DFT results

## ZnInIO6 (P42nm)
r2SCAN+rVV10 results
E_form: -1.11 eV atom⁻¹

## orthorhombic BaF2 (Pnma)
r2SCAN results
E_form: -4.16 eV atom⁻¹
observed: BaF2 (Fm-3m): formation enthalpy = -1207.1 kJ/mol (298 K)

## Bi1 La1 Ni1 (P4/nmm)
r2SCAN+rVV10 results
E_form: -0.66 eV atom⁻¹

## tetragonal Na3SbS4 (P-42_1c)
r2SCAN+rVV10 results
E_form: -0.94 eV atom⁻¹

## Be1 Te2 Zn1 (P-4m2)
r2SCAN results
E_form: -0.50 eV atom⁻¹

## Ba1 Ni2 Pr1 (Pmmn), no spin
r2SCAN results
E_form: -0.08 eV atom⁻¹

## Ho1 Ni1 Sb1 (F-43m)
r2SCAN results
E_form: -1.01 eV atom⁻¹

## Mg2InNbO6 (R3)
r2SCAN results
E_form: -2.69 eV atom⁻¹

## Cs20 K6 O25 Si6 (P1)
r2SCAN results
E_form: -2.06 eV atom⁻¹

## Ba2P7I (P21/m)
r2SCAN+rVV10 results
E_form: -0.76 eV atom⁻¹

## rocksalt YSb
PBE results
E_form: -1.18 eV atom⁻¹
observed: formation enthalpy = -53 kcal/mol (NaCl type)

## O6 Rh1 Sc3 (R-3)
r2SCAN results
E_form: -3.11 eV atom⁻¹